Calculated properties

Formula & Space group & Case & Functional & Calculated band gap [eV] \\
\hline
AlBP$_{2}$ & P3m1, No. 156 & +1% axial strain in the [1-100] direction & DFT-r2SCAN & 0.72 \\
Hf$_{2}$Se & P6$_{3}$/mmc, No. 194 & - & DFT-HSE06 & 0.00 \\